First-principles data

[hybrid DFT (HSE06)] Li2CaPbCl6 in R3, uniaxial strain ∥ [0001]: +3%, transverse dimensions constant: ⟨d_NN⟩ = 2.529 angstrom, minimum first-shell distance around Cl = 2.410 angstrom, distance from chlorine to the furthest atom in its first coordination sphere = 3.019 angstrom